First-principles data

WMoS3Te, Ta substituting for W in a sheet, 25% Ta
functional: r2SCAN
remark: doubtful
vacuum work function: 5.92 eV

Ti3S4 [P63/m, #176]
functional: PBE
density of states N(E) averaged over approximately E_F ± 0.4 eV: 0.473 states/eV per atom

SnSi2N4 [P21/m, #11], B replacing Si (B_Si) (site 2 of 2), 1 out of 8
functional: AM05
remark: doubtful: the moment doesn't fit the electron count, so bands are partly filled on this k-mesh
total spin magnetic moment of the cell: 0.631 Bohr magnetons
largest single-site spin moment (m_max): 0.171 Bohr magnetons

Hf3ZrO8 [Amm2]
functional: PBE0@PBE
calculated largest E_g near the Fermi energy: 7.123 eV
calculated energy separation between the highest filled and lowest empty states: 7.123 eV